DFT results

Q: What does r2SCAN+U+rVV10 give for C6H12MnO14P2 [P-1]?
A: The shear modulus is 14.4 GPa, the modulus of elasticity in tension is 36.0 GPa, the Poisson's ratio σ is 0.25, the D_calc is 2.18 g cm⁻³, the hydrostatic bulk modulus is 20.2 GPa and the universal anisotropy index (5G_V/GR + KV/KR − 6) is 3.1.

Q: What does r2SCAN meta-GGA give for Au3IrMg4 [P4/mmm]?
A: The shear modulus is 46.5 GPa, the modulus of elasticity in tension is 122 GPa, the Poisson's ratio σ is 0.31, the D_calc is 10.9 g cm⁻³, the hydrostatic bulk modulus is 105 GPa and the universal anisotropy index (5G_V/GR + KV/KR − 6) is 1.1.

Q: What does r2SCAN meta-GGA give for Cu4Ga2Sr3 [C2/m]?
A: The shear modulus is 23.6 GPa, the modulus of elasticity in tension is 61.2 GPa, the Poisson's ratio σ is 0.29, the D_calc is 5.47 g cm⁻³, the hydrostatic bulk modulus is 48.8 GPa and the universal anisotropy index (5G_V/GR + KV/KR − 6) is 1.6.

Q: What does r2SCAN meta-GGA give for Ca2CuP2Pd [P-6m2]?
A: The shear modulus is 44.8 GPa, the modulus of elasticity in tension is 114 GPa, the Poisson's ratio σ is 0.27, the D_calc is 4.50 g cm⁻³, the hydrostatic bulk modulus is 79.0 GPa and the universal anisotropy index (5G_V/GR + KV/KR − 6) is 0.38.

Task: estimate the r2SCAN+rVV10 result for ordered Sn0.2Ge0.8Te [Immm].
Answer: shear modulus 35.7 GPa, modulus of elasticity in tension 87.0 GPa, Poisson's ratio σ 0.22, D_calc 6.37 g cm⁻³, hydrostatic bulk modulus 51.4 GPa and universal anisotropy index (5G_V/GR + KV/KR − 6) 3.7

Q: What does r2SCAN meta-GGA give for AuCu2Mg [Pmmn]?
A: The shear modulus is 34.7 GPa, the modulus of elasticity in tension is 94.6 GPa, the Poisson's ratio σ is 0.36, the D_calc is 10 g cm⁻³, the hydrostatic bulk modulus is 116 GPa and the universal anisotropy index (5G_V/GR + KV/KR − 6) is 1.0.

Q: What does r2SCAN+U+rVV10 give for α-CoI2 [P-3m1]?
A: The shear modulus is 12.0 GPa, the modulus of elasticity in tension is 30.4 GPa, the Poisson's ratio σ is 0.27, the D_calc is 5.53 g cm⁻³, the hydrostatic bulk modulus is 19.2 GPa and the universal anisotropy index (5G_V/GR + KV/KR − 6) is 2.3.
Measurements on it find a density of 5.68 g/cm³ (α).

Q: What does r2SCAN+U give for Cr2CsF11Sr2 [I4/mmm]?
A: The shear modulus is 16.3 GPa, the modulus of elasticity in tension is 44.0 GPa, the Poisson's ratio σ is 0.35, the D_calc is 4.08 g cm⁻³, the hydrostatic bulk modulus is 45.4 GPa and the universal anisotropy index (5G_V/GR + KV/KR − 6) is 0.84.

Task: estimate the r2SCAN meta-GGA result for Ge2O5Sr [Cmce].
Answer: shear modulus 66.5 GPa, modulus of elasticity in tension 169 GPa, Poisson's ratio σ 0.27, D_calc 5.68 g cm⁻³, hydrostatic bulk modulus 118 GPa and universal anisotropy index (5G_V/GR + KV/KR − 6) 1.3

Task: estimate the r2SCAN meta-GGA result for Au3In [I4/mmm].
Answer: shear modulus 18.0 GPa, modulus of elasticity in tension 51.7 GPa, Poisson's ratio σ 0.43, D_calc 15.9 g cm⁻³, hydrostatic bulk modulus 128 GPa and universal anisotropy index (5G_V/GR + KV/KR − 6) 0.50

Q: What does r2SCAN meta-GGA give for Heusler AlPd2Sc [Fm-3m]?
A: The shear modulus is 43.6 GPa, the modulus of elasticity in tension is 119 GPa, the Poisson's ratio σ is 0.36, the D_calc is 7.41 g cm⁻³, the hydrostatic bulk modulus is 143 GPa and the universal anisotropy index (5G_V/GR + KV/KR − 6) is 0.48.

Q: What does r2SCAN meta-GGA give for CuPt3Zn4 [I4/mmm]?
A: The shear modulus is 63.4 GPa, the modulus of elasticity in tension is 170 GPa, the Poisson's ratio σ is 0.34, the D_calc is 13.7 g cm⁻³, the hydrostatic bulk modulus is 179 GPa and the universal anisotropy index (5G_V/GR + KV/KR − 6) is 0.80.